DFT results

Formula	Space group	Case	Method	Total spin moment ms of the cell [μB]	Maximum atom-resolved spin moment [μB]
Hg3S2F2	I213	neutral F interstitial, 28-atom cell	AM05	1	0.443